Calculated properties

NaTm2AgTe4 (C2/m)
functional: HSEsol
remark: 4f levels left out
theoretical bandgap: 1.58 eV

NbMo2Rh (P42/mmc)
functional: r²SCAN
theoretical bandgap: 0.00 eV

Ni₂FeCl₆ (P4₂/mnm)
functional: r²SCAN+U
theoretical bandgap: 2.28 eV

Cu₂BeO₃ (P4̄m2)
functional: r²SCAN
theoretical bandgap: 0.47 eV

LiS·H2O (Immm)
functional: HSE06
theoretical bandgap: 3.29 eV

Na₂SbAsSe₄ (P1)
functional: HSE06
theoretical bandgap: 1.63 eV

Lu₂O₂Te (Pnma), no spin
functional: r²SCAN
theoretical bandgap: 2.08 eV

KPt₄Si₄ (I4/m)
functional: r²SCAN
theoretical bandgap: 0.00 eV

ZnGa₂SiP₄ (I4̄2m)
functional: HSE06
theoretical bandgap: 2.14 eV

Cu2ZnCl4 (I-42m)
functional: HSE06
theoretical bandgap: 3.18 eV

LiMgScIrO₆ (R3)
functional: r²SCAN
theoretical bandgap: 0.71 eV

Lu₅Pt₃ (P6₃/mcm)
functional: r²SCAN
theoretical bandgap: 0.00 eV

LaScSe3 (Pnma)
functional: HSE06 with spin-orbit coupling
theoretical bandgap: 2.13 eV

CsFeO2 (I-42d)
functional: HSE06
theoretical bandgap: 4.84 eV

Zn₃H₂Cl₄ (Fdd2)
functional: HSE06
theoretical bandgap: 6.03 eV

AgBS2 (I-42d)
functional: DD-r²SCANH with spin-orbit coupling
theoretical bandgap: 3.23 eV

HgPdS₂ (Pnnm)
functional: HSE06
theoretical bandgap: 1.90 eV

HfWO₅ (P4/nmm)
functional: HSE06
theoretical bandgap: 4.01 eV

Hg₃O₂Cl₂ (P2₁/c)
functional: r²SCAN
theoretical bandgap: 0.57 eV

YNb₃O₆ (Immm)
functional: r²SCAN
theoretical bandgap: 0.19 eV

ordered Rb₀.₇₅Na₀.₂₅Au (I4̄m2)
functional: r²SCAN
theoretical bandgap: 0.70 eV

Ca₅Ga₂As₆ (Pbam)
functional: r²SCAN+rVV10
theoretical bandgap: 0.37 eV

Na₅Ni₂Sn₅As₆ (P3m1)
functional: r²SCAN
theoretical bandgap: 0.00 eV

RbUO₃Cl (P2₁/m)
functional: HSE06
theoretical bandgap: 3.81 eV

HgCl (P21/c)
functional: HSE06
theoretical bandgap: 3.41 eV
measured: HgCl (I4/mmm): band gap 3.5 eV

K₂Pt (P6₃/mmc)
functional: HSE06
theoretical bandgap: 1.79 eV

Tl₃TaS₄ (I4̄2d)
functional: HSE06
theoretical bandgap: 3.07 eV
measured: Tl3TaS4 (I-43m): optical gap 2.6 eV (optical transmittance edge)

hexagonal sodium phosphide (P6₃/mmc)
functional: HSE06
theoretical bandgap: 1.16 eV

HfMo (Pm3̄m)
functional: PBE
theoretical bandgap: 0.00 eV

β-lithium gallate
functional: r²SCANh
theoretical bandgap: 4.90 eV
measured: band gap 5.2 eV

Na₃V₂Te₂O₁₂ (P1)
functional: r²SCAN
theoretical bandgap: 0.30 eV

YTa2C2 (R-3m)
functional: PBE
theoretical bandgap: 0.00 eV